Computed values

r²SCAN+rVV10 gives the band of the torsion of OH bonded to Mo (mixed with the motion of the slab's own bonds; one mode per cell) at the reacting site after the step O-MoCl4* + H2O → O-MoCl3(OH)* + HCl (earlier: MoCl5 binds at O-H and loses Cl as HCl) on α-cristobalite SiO2(101) slab bearing 4.9 single silanols (≡Si-OH) per square nanometer of surface (cell area 1.6 nm²) (remark: such values missed their lab check in r2SCAN+rVV10; the product may have lower forms; less sure, as it couples to atoms that were held) a harmonic vibrational wavenumber ν̃ of 782 cm⁻¹ and a harmonic frequency with H replaced by D of 569 cm⁻¹.